| crystal | symmetry | system | functional | remark | result | observed |
|---|---|---|---|---|---|---|
| lanthana | I-43d, No. 220 | - | r²SCAN | - | D_calc 6.80 g/cm3; cohesive energy (E_coh) 6.61 eV per atom | La2O3 (P-3m1): density = 6.51 g/cm³ (approximate), cohesive energy = 7.052 eV per atom (heats of formation) |
| Ir4Ge3 | Cmcm | - | r²SCAN | - | D_calc 14.71 g/cm3; energy above the lowest-energy combination of other phases 187 meV/atom; cohesive energy (E_coh) 5.83 eV per atom; density of states at the Fermi energy 0.41 per eV per atom | - |
| copper gallium oxide | Pna21, No. 33 | (320) surface plane | r²SCAN+U+rVV10 | may be polar | γ_surf 1.27 J/m^2 | - |
| BaRh2SiS6 | P-1, No. 2 | - | r²SCAN | - | enthalpy of formation -1.07 eV per atom | - |
| LiCuAl2Te4 | I-4, No. 82 | - | HSE06 | - | calculated energy gap 2.62 eV | - |
| wurtzite manganese(II) oxide | - | (11-20) surface plane | r²SCAN+U | - | γ_surf 1.14 J/m^2 | - |
| hexagonal Bi2Ge2Te5 | P-3m1 | - | vdW-DF3-opt2 | - | V/N 31.2 A^3/atom | - |
| MoPNSe3 | C2/m, No. 12 | - | r²SCAN+rVV10 | - | enthalpy of formation -0.45 eV per atom | - |
| BaTa4O11 | P6322, No. 182 | - | r²SCANh | - | magnetic moment per atom 0.00 μ_B/atom | - |
| Mg2BeSi3N6 | P1, No. 1 | - | Slack's formula on r²SCAN's elastic constants | - | κ_lat at 300 K from Slack's equation 39.5 W m-1 K-1 | - |
| K3Ag3As2 | R-3m, No. 166 | - | r²SCAN+rVV10 | - | D_calc 4.58 g/cm3; energy above the lowest-energy combination of other phases -32 meV/atom; cohesive energy (E_coh) 2.72 eV per atom | - |
| Hg2Zn3Te5 | C2 | - | r²SCAN | - | D_calc 6.60 g/cm3; energy above the lowest-energy combination of other phases 6 meV/atom; cohesive energy (E_coh) 2.08 eV per atom | - |
| ScMgNi5 | P1 | - | r²SCAN | - | enthalpy of formation -0.31 eV per atom | - |
| Ti4Ni3Sn4 | P-43m | - | r²SCAN | - | bulk modulus 120 GPa | - |
| CaYNiF7 | P63mc, No. 186 | - | r²SCAN+U | - | D_calc 3.19 g/cm3; energy above the lowest-energy combination of other phases 194 meV/atom | - |
| Na4LiV2MnH12 | P4/mmm, No. 123 | - | r²SCAN+rVV10 | the magnetic order is undecided | largest atom-resolved magnetic moment 3.61 Bohr magnetons; magnetic polarization J 0.00 T; unsigned degree of spin polarisation at EF 0.00 %; energetic preference for ferromagnetism over the lowest-lying alternative ordering -1 meV per magnetic atom | - |
| Zr2CoRh5 | P4/mmm, No. 123 | - | r²SCAN | - | magnetic moment per atom 0.00 μ_B/atom | - |
| AlO(NO3) | I-4 | - | diffusion Monte Carlo on cohesion (with LDA's fixed nodes) | - | diffusion Monte Carlo cohesive energy 4.56 eV per atom | - |
| Co13O16 | R-3m, No. 166 | - | r²SCAN+U | - | shear modulus G 78 GPa; Young's modulus (Y) 206 GPa | - |
| Ba2LaTaO6 | P21/c | - | HSE06 | - | calculated Eg^dir 5.20 eV; calculated band gap with SOC 5.08 eV | - |
| Mn7F12 | R-3, No. 148 | - | HSE06 | - | magnetic moment per atom 0.00 μ_B/atom | - |
| Mn-cordierite (Mn2Al4Si5O18) | - | - | r²SCAN+U | - | shear modulus G 49 GPa; Young's modulus (Y) 131 GPa | - |
| Ni6Zn5Al | P2/m, No. 10 | - | r²SCAN | - | D_calc 8.43 g/cm3; energy above the lowest-energy combination of other phases 0 meV/atom; cohesive energy (E_coh) 3.56 eV per atom; density of states at the Fermi energy 0.29 per eV per atom | - |
| NiAl2ZrN4 | Pmm2, No. 25 | - | r²SCAN | - | D_calc 4.53 g/cm3; energy above the lowest-energy combination of other phases 356 meV/atom; cohesive energy (E_coh) 5.57 eV per atom; density of states at the Fermi energy 0.23 per eV per atom | - |
| hydrogen silsesquioxane | P321, No. 150 | - | r²SCAN | - | enthalpy of formation -1.92 eV per atom | - |
| Ca9La2O9 | I4/mmm | - | r²SCAN | - | enthalpy of formation -2.84 eV per atom | - |
| La3Zr5Ta2 | Pm | - | r²SCAN | the magnetic order is undecided | largest atom-resolved magnetic moment 0.16 Bohr magnetons; magnetic polarization J 0.00 T; unsigned degree of spin polarisation at EF 6 %; energetic preference for ferromagnetism over the lowest-lying alternative ordering 0.0 meV per magnetic atom | - |
| YFeAl | Pnma | - | r²SCAN | - | magnetic moment per atom 0.00 μ_B/atom | YFeAl (MgZn2 type, P63/mmc): saturation moment per atom = 0.033 μB |
| Mo4Co4Si7 | I4/mmm, No. 139 | - | r²SCAN | - | shear modulus G 126.1 GPa; Young's modulus (Y) 322 GPa | - |
| La5Ni2As | P21/m | - | r²SCAN | - | enthalpy of formation -0.56 eV per atom | - |
| Cu3Au-type TiPt3 | - | - | r²SCAN | - | magnetic moment per atom 0.00 μ_B/atom | - |
| AuSn2SiAs3 | P1 | - | r²SCAN+rVV10 | - | enthalpy of formation -0.07 eV per atom | - |